Calculated properties

Compound	Symmetry	Theory	Remark	Enthalpy of formation [eV atom⁻¹]
La$_{3}$YO	Pm$\bar{3}$m	HSE06	-	-1.15
CdWS$_{4}$	I4$_{1}$/a	vdW-DF2	doubtful: it relaxed to a cell whose proportions differ from the given one's by over 8%	-0.78
HfRuI$_{6}$	P$\bar{3}$1m	LDA	-	-0.96
Mo$_{6}$IrCu	Pm$\bar{3}$	MACE-MPA-0 (machine-learned potential)	-	0.01
Sc$_{3}$IrRh$_{2}$Ga$_{3}$	P$\bar{6}$2m	PET-OMAD-S (machine-learned potential)	-	-0.86
Mg$_{2}$WRh$_{3}$	P4/mmm	WC	doubtful: it includes the strain energy of another functional's geometry	-0.34
CdMg$_{4}$STe$_{4}$	Imm2	r2SCAN	-	-1.03
AuGeSb	P213	OFR2	-	-0.03
Ta$_{2}$MoCo	P4/mmm	HSE06	-	0.00
Mg$_{2}$SnO$_{4}$	Imma	SevenNet-l3i5 (machine-learned potential)	-	-2.20
WZnAl2	I-4m2	SOGGA	-	-0.09
Ti$_{2}$AlC MAX phase	-	RPA@r2SCAN	-	-0.74